First-principles data

Within PET-MAD-S 1.6 (machine-learned potential), the hafnium zirconium molybdenum silicide HfZrMo2Si2 (I4mm) is found to have a volume per atom of 17 Å3/atom.
Within PBEsol, the sodium calcium tantalum oxide NaCa2TaO5 (Immm) is found to have an orientationally averaged effective hole mass (harmonic average) of 1.917 m0, a G_VRH of 48.69 GPa, a Young's modulus (Voigt–Reuss–Hill average) of 128.3 GPa, a νH of 0.318 and a polycrystalline longitudinal elastic wave velocity vl of 6.140 km s⁻¹.